| Crystal | System | Theory | Remark | Transition level above valence band of 4H-SiC (+1/-1) [eV] |
|---|---|---|---|---|
| N on C's site near the interface of SiO2 on the polar faces of 4H-SiC | 3.9 Å into the 4H-SiC from interface 1, the Si face, (0001), of 4H-SiC against SiO2 | HISS | one site in one model; the same calculation in HSE06 missed its lab check | 3.61 |